Simulation summary

Formula; Space group; System; Functional; Result
InZn2Ti3; Cmmm, orthorhombic; -; SOGGA; "density of states within about 0.2 eV of the Fermi level 1.022 states/eV per atom; largest spin moment on one atom 0.071 μB"
FeN4; P-1, triclinic; -; DFT (LDA); "density of states within about 0.2 eV of the Fermi level 0.359 states/eV per atom; spin polarisation near the Fermi level -40.78 %; largest spin moment on one atom 0.133 μB"
SnPt6Nb; P4/mmm, tetragonal; -; optB88-vdW; density of states within about 0.2 eV of the Fermi level 0.698 states/eV per atom
ordered ZrSiTe0.5Se0.5; P4mm, tetragonal; -1% biaxial strain in the (110) plane; DFT-PBEsol; "density of states within about 0.2 eV of the Fermi level 0.094 states/eV per atom; energy relative to the unstrained cell 2.797 meV/atom; mean in-plane stress, positive in tension -2.309 GPa"